* As3 Cu2 La2 O1 (P21/m): r2SCAN meta-GGA bulk modulus 83 GPa
* Au2 Bi2 Pd1 Sb2 (C2/m): r²SCAN+rVV10 electrons per atom (filled shells, Bi 6p) 3.1, band centre from the Fermi level (filled shells, Bi 6p) -3.27 eV, electrons per atom (filled shells, Sb 5s) 1.8, band centre from the Fermi level (filled shells, Sb 5s) -9.24 eV, electrons per atom (filled shells, Sb 5p) 3.3, band centre from the Fermi level (filled shells, Sb 5p) -3.33 eV
* N1 Sn1 Ti3 (Cmcm): r2SCAN meta-GGA bulk modulus 147 GPa
* Al9 Fe2 (P21/c): r2SCAN meta-GGA calculated band gap 0.00 eV